Q: What does DFT (r2SCAN) give for a free-standing 2.9 nm thick (100) film of TaC in Fm-3m (13 atomic layers) (remark: not checked against measurements)?
A: The energy ΔE above the bulk crystalline phase (T = 0 K) is 0.078 eV/atom and the excess energy per unit nominal surface area at 0 K is 1.62 J m-2.

Q: What does DFT (r2SCAN) give for a free-standing 4.09 nm thick (110) film of WSi2 in I4/mmm (18 atomic layers) (remark: not checked against measurements)?
A: The energy ΔE above the bulk crystalline phase (T = 0 K) is 0.100 eV/atom and the excess energy per unit nominal surface area at 0 K is 2.43 J m-2.

Task: estimate the RPBE on rescaled r2SCAN geometries result for a free-standing (100) nanofilm (thickness 0.23 nm) of Hf1 N1 in Fm-3m (1 atomic layer) (remark: not checked against measurements).
Answer: energy ΔE above the bulk crystalline phase (T = 0 K) 1.033 eV/atom and excess energy per unit nominal surface area at 0 K 1.60 J m-2

Task: estimate the RPBE on rescaled r2SCAN geometries result for an isolated [0001] nanowire with a diameter of 1.24 nm, made of Pd2 Si1 in P-62m (30 atoms per repeat, as Pd20Si10) (remark: not checked against measurements).
Answer: energy ΔE above the bulk crystalline phase (T = 0 K) 0.398 eV/atom and excess energy per unit nominal surface area at 0 K 1.36 J m-2

Q: What does r2SCAN on rescaled PBEsol geometries give for an isolated [110] nanowire with a diameter of 0.99 nm, made of Co in Fm-3m (18 atoms per repeat) (remark: not checked against measurements)?
A: The energy ΔE above the bulk crystalline phase (T = 0 K) is 0.727 eV/atom and the excess energy per unit nominal surface area at 0 K is 2.69 J m-2.

Task: estimate the PBEsol on rescaled r2SCAN geometries result for a free-standing (0001) nanofilm (thickness 1.78 nm) of Re in P63/mmc (8 atomic layers) (remark: not checked against measurements).
Answer: energy ΔE above the bulk crystalline phase (T = 0 K) 0.301 eV/atom and excess energy per unit nominal surface area at 0 K 2.95 J m-2

Q: What does DFT (r2SCAN) give for a free-standing (10-10) nanofilm (thickness 2.84 nm) of Al3 Ni2 in P-3m1 (25 atomic layers, both faces Al-terminated) (remark: not checked against measurements)?
A: The energy ΔE above the bulk crystal at T = 0 K with Al metal as the reservoir for atoms in excess of stoichiometry is 0.094 eV/atom and the 0 K surface excess energy per nominal area with a metallic Al reservoir for off-stoichiometric atoms is 1.59 J m-2.

Task: estimate the DFT (r2SCAN) result for an isolated [100] nanowire with a diameter of 0.63 nm, made of Al1 Cu3 in Pmmn (with the a axis shorter than b, 11 atoms per repeat, as Al3Cu8) (remark: not checked against measurements).
Answer: energy ΔE above the bulk crystal at T = 0 K with Al metal as the reservoir for atoms in excess of stoichiometry 0.908 eV/atom and 0 K surface excess energy per nominal area with a metallic Al reservoir for off-stoichiometric atoms 1.92 J m-2

Task: estimate the PBEsol on rescaled r2SCAN geometries result for an isolated [100] nanowire with a diameter of 1.95 nm, made of Mo in Im-3m (60 atoms per repeat) (remark: not checked against measurements).
Answer: energy ΔE above the bulk crystalline phase (T = 0 K) 0.669 eV/atom and excess energy per unit nominal surface area at 0 K 3.39 J m-2

Task: estimate the DFT (r2SCAN) result for a free-standing (111) nanofilm (thickness 1.53 nm) of Al2 Sc1 in Fd-3m (13 atomic layers, both faces Al-terminated and cut 1.64 Å above the next Sc layer) (remark: not checked against measurements).
Answer: energy ΔE above the bulk crystal at T = 0 K with Al metal as the reservoir for atoms in excess of stoichiometry 0.144 eV/atom and 0 K surface excess energy per nominal area with a metallic Al reservoir for off-stoichiometric atoms 0.98 J m-2

Q: What does PBEsol on rescaled r2SCAN geometries give for an isolated [10-10] nanowire with a diameter of 0.82 nm, made of N1 Ta2 in P-3m1 (21 atoms per repeat, as Ta14N7) (remark: not checked against measurements)?
A: The energy ΔE above the bulk crystalline phase (T = 0 K) is 1.311 eV/atom and the excess energy per unit nominal surface area at 0 K is 3.24 J m-2.